First-principles data

MnU2O6 (space group P42/mnm) by r²SCAN+U, fully quasi-harmonic → r2SCAN+U full-QHA orientation-averaged linear expansion coefficient α_L(300 K) 5.2 ×10⁻⁶ K⁻¹